{"formula": "RbCuMgSe2", "sg": "Cmme", "xc": "r²SCAN + SOC", "valence spin splitting [meV]": 0.00, "valence spin splitting coefficient α [eV Å]": 0.00, "conduction spin splitting [meV]": 0.00, "conduction spin splitting coefficient α [eV Å]": 0.00}